Simulation summary

* TiZrSr2O6 in P4/m: MACE-MPA-0+D3(BJ) (machine-learned potential) (remark: doubtful: the cell and its end members may not have kept one structure) enthalpy of mixing ΔH_mix from the P4/mbm end members SrTiO3 and SrZrO3 25.31 meV/atom